Computed values

[DFT-PBEsol] ScHfCuGa [F-43m]: density of states within about 0.4 eV of the Fermi level = 0.768 states/eV per atom, spin polarisation near the Fermi level = -0.97 %, largest spin moment on one atom = 0.172 μB